Computed values

## CH$_2$ + O → CH + OH reaction with all species adsorbed on Mo(110)
rev-vdW-DF2 results
remark: not checked against measurements
reaction energy (each species adsorbed separately): 0.34 eV

## the reaction CH2CHCHCH2O* + O* → CH2CHCCH2O* + OH* on Ru(10-15)
rev-vdW-DF2 results
remark: not checked against measurements
reaction energy (each species adsorbed separately): 0.36 eV

## amorphous SiO2 with 4.1 OH per nm², reaction [CHO2]* + HfCp(NMe2)3 → NMe2* + [CHO2]Hf(C5H5)(NMe2)2 (HfCp(NMe2)3 = (cyclopentadienyl)tris(dimethylamido)hafnium) at a full inhibitor layer of HCOOH (bound by HCOOH + OH* → CHO2* + H2O; 4.1 per nm²), less one molecule per cell,, 1.45 nm² cell
HSE06-D3(BJ)//r2SCAN+rVV10 results
remark: not checked against measurements; one patch of a glass that a learned potential made; the slab has a lower form
reaction energy (from the separated reactants to the adsorbed products): -0.67 eV

## TiN (100), bare, reaction MoO2Br2 → MoO2Br* + Br* at a full inhibitor layer of butanethiol (bound by BuSH → C4H9S* + ½ H2; 5.6 per nm²), lateral cell area: 1.78 nm²
r2SCAN+rVV10 results
remark: not checked against measurements; other bonds change too; the inhibitors move aside, over an unknown barrier; the reference layer relaxed to a lower form
reaction energy (from the separated reactants to the adsorbed products): -1.38 eV

## the reaction Mo(N(CH3)2)4* → Mo(N(CH3)2)3* + N(CH3)2* on Si-terminated tetragonal MoSi2(112) precovered with 15.7 Si per nm², 1.65 nm² cell
optB88-vdW//rev-vdW-DF2 results
remark: this method puts whole depositions too far uphill; the surface itself rearranges; the layer rearranges into a lower form than its reference; an adsorbed state may be short-lived; the search may have missed a lower arrangement of the layer; the layer is metastable
reaction energy (each species adsorbed separately): -1.62 eV

## loss of one N atom from adsorbed CCN to the Rh(211) surface, leaving C2* and N*
RPBE//rev-vdW-DF2 results
remark: not checked against measurements
reaction energy (each species adsorbed separately): -0.50 eV

## bare W(110), reaction WOCl4 → WCl4* + O*, 1.13 nm² cell
rev-vdW-DF2//r2SCAN+rVV10 results
remark: not checked against measurements
reaction energy (from the separated reactants to the adsorbed products): -5.74 eV